DFT results

At the DFT-PBEsol level, the hexagonal close-packed platinum (101̄0) surface (film 12.0 angstroms in thickness) (remark: doubtful: it includes the strain energy of another functional's geometry) shows a surface energy of 1.41 J/m2. Experimentally, Pt (Fm-3m) has a mean surface energy of 2.28 J/m² (polycrystal).
According to DFT-PBE, a sheet of WSe2 has a lattice constant a of 3.322 Å and a height between the outermost atoms of 3.361 Å.